Computed values

NiVAsO6 (P-31c) was studied in r2SCAN+U, where its largest spin moment within a sphere equals 1.74 μB, its mean spin splitting in the top 1 eV of filled states equals 0.025 eV, its mean spin splitting in the bottom 1 eV of empty states equals 0.011 eV and its best other order less best altermagnet equals 0.1 meV per magnetic atom. Within r2SCAN, YCo3Ga2 (Cmmm) (remark: metallic, and in good metals electrons carry most of the heat) is found to have a bulk over shear modulus of 1.69, a longitudinal sound speed of 5.30 km/s, a transverse sound speed of 3.05 km/s, a mean sound speed of 3.38 km/s, a Debye temperature of 409 K and a minimum lattice thermal conductivity of 1.0 W/(m K).